DFT results

With ωB97X-V, we obtain for the activated complex of the gas-phase reaction in which SiHCl3 silylates WOF4 to yield WO(SiCl3)F3 and HF (singlet reaction channel) a r_W–F (breaking bond) of 2.14 Å, a W-F Mayer bond order (breaking bond) of 0.43, a r_H–Si (breaking bond) of 1.83 Å, a H-Si Mayer bond order (breaking bond) of 0.38, a W-Si distance (forming bond) of 2.90 Å and a MBO(W···Si) for the bond being formed of 0.46.